Calculated properties

Formula  Case  Functional  Remark  Change in electron barrier height at the top interface relative to the stoichiometric interface [eV]
short-circuited TiN(111)/Hf0.5Zr0.5O2(001)/TiN(111) capacitor with a polar Pca2_1 film and Ti-terminated electrodes  abrupt-interface monodomain model, ordered alloy 8 cation planes thick, TiN (rock salt) epitaxially strained to the film, P vs. cubic fluorite, added F coverage of 1/2 per outermost cation at the upper interface, P toward the upper interface  LDA on r2SCAN+rVV10 geometries  not checked against measurements; sensitive to spin; the reference film became distorted at an interface  0.35
ferroelectric orthorhombic (Pca2_1) Hf0.5Zr0.5O2(001) sandwiched between short-circuited Si-terminated CoSi2(001) electrodes  8 cation planes thick, ordered alloy, fluorite-type CoSi2 strained to fit the film, abrupt single-domain model, polarization counted from cubic fluorite, with 1/2 O added and 1/2 H added for each outermost cation at its top interface, polarized toward the top interface  r2SCAN+rVV10  not checked against measurements; the electrode is strained by up to 5.1%; an electrode reconstructed; electrons in the film probably pin an interface's barrier  -1.13
a shorted capacitor of wurtzite Al0.67Sc0.33N (0001) between Mo(110) electrodes  8 cation planes thick, ordered alloy with zigzag chains of the rarer cation, bcc Mo strained to fit the film, abrupt single-domain model, with 1 N removed and 1 O added for each outermost cation at its top interface, polarized away from the top interface  r2SCAN+rVV10  not checked against measurements  -0.08
short-circuited TaN(111)/Hf0.5Zr0.5O2(001)/TaN(111) capacitor with a polar Pca2_1 film and Ta-terminated electrodes  N = 8 cation planes, ordered alloy, strained rock-salt TaN fitted to the film, atomically sharp single-domain model, polarization referenced to cubic fluorite, 1/2 O removed for every outermost cation at the top interface, polarization directed away from the top interface  LDA on r2SCAN+rVV10 geometries  not checked against measurements; an electrode reconstructed; an electrode reconstructed in the reference capacitor  0.22
(111)-oriented polar orthorhombic Hf0.5Zr0.5O2 (space group Pca2_1) between short-circuited (0001)-oriented ruthenium electrodes  6 cation planes thick, ordered alloy, hcp Ru strained to fit the film, abrupt single-domain model, polarization counted from cubic fluorite, with Sc in place of all the outermost cations and 1/2 O removed for each outermost cation at its top interface, polarized toward the top interface  RPBE on r2SCAN+rVV10 geometries  not checked against measurements  0.12
a shorted capacitor of polar (Pca21) Hf0.5Zr0.5O2 (111) between Pt(111) electrodes  6 cation planes thick, ordered alloy, fcc Pt strained to fit the film, abrupt single-domain model, polarization counted from cubic fluorite, with 1 O removed for each outermost cation at its top interface, polarized toward the top interface  RPBE on r2SCAN+rVV10 geometries  not checked against measurements; an electrode reconstructed; the film became polar in the plane at an interface; an electrode reconstructed in the reference capacitor  -1.08
(111)-oriented polar orthorhombic ZrO2 (space group Pca2_1) between short-circuited (0001)-oriented ruthenium electrodes  6 cation planes thick, hcp Ru strained to fit the film, abrupt single-domain model, polarization counted from cubic fluorite, with 1/2 O removed and 1/2 N added for each outermost cation at its top interface, polarized away from the top interface  TASK on r2SCAN+rVV10 geometries  not checked against measurements  -0.12
a shorted capacitor of polar (Pca21) ZrO2 (001) between W(110) electrodes  8 cation planes thick, bcc W strained to fit the film, abrupt single-domain model, polarization counted from cubic fluorite, with 1/2 O removed and 1/2 F added for each outermost cation at its top interface, polarized toward the top interface  TASK on r2SCAN+rVV10 geometries  not checked against measurements  -0.40
a shorted capacitor of polar (Pca21) HfO2 (111) between Ru(0001) electrodes  6 cation planes thick, hcp Ru strained to fit the film, abrupt single-domain model, polarization counted from cubic fluorite, with 1/2 H added for each outermost cation at its top interface, polarized toward the top interface  LDA on r2SCAN+rVV10 geometries  not checked against measurements  -0.10